Fe2Te3S (Pm) / PBEsol / mean distance from Te to its 3 nearest neighbours 2.492 Å / mean distance from S to its 3 nearest neighbours 2.338 Å
Sb4Se3Te3 (P2/m) / PBE+D3(BJ) / mean distance from Te to its 3 nearest neighbours 3.030 Å
Sn4S5Te3 (Pm) / PBE+D3(BJ) / mean distance from Te to its 3 nearest neighbours 2.926 Å
Bi8Te5Se (P2/m) / PBE+D3(BJ) / mean distance from Te to its 3 nearest neighbours 3.103 Å / mean distance from Se to its 3 nearest neighbours 3.115 Å